Calculated properties

| compound | case | theory | remark | core-level As 3d5/2 binding energy (from the vacuum level of the adsorbate-free surface, calibrated to one measured line) [eV] |
|---|---|---|---|---|
| clean GaAs(110) | surface As atom (bonded to 3 Ga, and to Si of the adsorbate; 0.3 Å below the adsorbate-free surface's top heavy atom) beside the adsorbed product of the step Si2Cl6 → SiCl3* + SiCl3* (SiCl3 = trichlorosilyl), coverage 0.74 per nm² | PBEsol ΔSCF on r2SCAN+rVV10 geometries | its lab check passed, but had no case like this; its calibration, in a metal, may not carry over; the product may have lower forms | 46.43 |